{"compound": "R-3m RbHoS2(10-14) on F-43m GaAs(110), fit 3", "method": "r2SCAN+rVV10", "interfacial work of separation [J/m2]": 0.573, "shortest distance across the interface [angstrom]": 2.39, "interface dipole [eV]": -1.65}
{"compound": "Fm-3m SrS(100) on Pnma SrCaSi(100)", "method": "r2SCAN+rVV10", "interfacial work of separation [J/m2]": 0.650, "shortest distance across the interface [angstrom]": 2.79, "interface dipole [eV]": -0.174}
{"compound": "Ge(110) on LiRhO2(10-14)", "method": "r2SCAN+rVV10", "interfacial work of separation [J/m2]": 1.77, "shortest distance across the interface [angstrom]": 1.89, "interface dipole [eV]": 0.405}
{"compound": "ZnSe(001) covered by MoSi2", "method": "r2SCAN with HSE06 band edges", "remark": "this method failed a lab check: a barrier's change between two contacts on one III–V crystal; this method failed a lab check: a barrier's change between two nitrides or other such compounds on Si or Ge", "n-type barrier height [eV]": 1.30, "p-type barrier height [eV]": 0.994}
{"compound": "Ir(111) on TiSi2(001) (Fddd)", "method": "r2SCAN+rVV10", "interfacial work of separation [J/m2]": 5.70, "shortest distance across the interface [angstrom]": 2.43, "work function difference (Ir minus TiSi2) [eV]": 1.97}
{"compound": "Pmmn TaNi3(001) on P63/mmc BN(0001)", "method": "r2SCAN+rVV10 with HSE06 band edges", "remark": "this method failed a lab check: a barrier's change between two metals on one substrate", "n-type barrier height [eV]": 2.64, "p-type barrier height [eV]": 2.88}
{"compound": "Cu(111) on ZrO2(111) (baddeleyite structure)", "expt.": "Cu on ZrO2: Schottky barrier for electrons = 3.25 eV (ALD film on (100) Si, internal photoemission)", "method": "r2SCAN+rVV10 with HSE06 band edges", "n-type barrier height [eV]": 1.35}
{"compound": "Mg2Ge(111) on PbSe(111)", "method": "r2SCAN+rVV10", "interfacial work of separation [J/m2]": 0.859, "shortest distance across the interface [angstrom]": 2.64, "interface dipole [eV]": -0.389}